Within DFT (r2SCAN), the 197Au Mössbauer spectrum of YAu₂Zn₆ (P4/mmm) is found to have a quadrupole splitting (Au) of -1.73 mm/s, a field gradient Vzz (Au) of -16.4 ×10²¹ V/m² and a field gradient's asymmetry (Au) of 0.00.
The 197Au Mössbauer spectrum of MgAu₄Zn₃ (P4/mmm) was studied in DFT (r2SCAN), where its quadrupole splitting (Au) equals 0.38 mm/s, its field gradient Vzz (Au) equals 3.33 ×10²¹ V/m² and its field gradient's asymmetry (Au) equals 0.64.
Within DFT (r2SCAN), the 197Au Mössbauer spectrum of Ca8CuAu2 (Cm) is found to have a quadrupole splitting (Au) of -1.60 mm/s, a field gradient Vzz (Au) of -14.8 ×10²¹ V/m² and a field gradient's asymmetry (Au) of 0.32.
Within DFT (r2SCAN), the 193Ir Mössbauer spectrum of IrO3 (R-3c) is found to have a quadrupole splitting (Ir) of 1.89 mm/s, a field gradient Vzz (Ir) of 12.3 ×10²¹ V/m² and a field gradient's asymmetry (Ir) of 0.00.
The 197Au Mössbauer spectrum of La₂AuSn₃ (Fmmm) was studied in DFT (r2SCAN), where its quadrupole splitting (Au) equals 0.90 mm/s, its field gradient Vzz (Au) equals 8.33 ×10²¹ V/m² and its field gradient's asymmetry (Au) equals 0.34.
The 193Ir Mössbauer spectrum of La₈IrPd₂ (C2/m) was studied in DFT (r2SCAN), where its quadrupole splitting (Ir) equals -2.29 mm/s, its field gradient Vzz (Ir) equals -14.4 ×10²¹ V/m² and its field gradient's asymmetry (Ir) equals 0.44.
The 193Ir Mössbauer spectrum of SrIrGeSi₂ (I4mm) was studied in DFT (r2SCAN), where its quadrupole splitting (Ir) equals -0.27 mm/s, its field gradient Vzz (Ir) equals -1.76 ×10²¹ V/m² and its field gradient's asymmetry (Ir) equals 0.00.
The 197Au Mössbauer spectrum of AgAuSn (R3̄m) was studied in DFT (r2SCAN), where its quadrupole splitting (Au) equals -0.25 mm/s, its field gradient Vzz (Au) equals -2.35 ×10²¹ V/m² and its field gradient's asymmetry (Au) equals 0.00.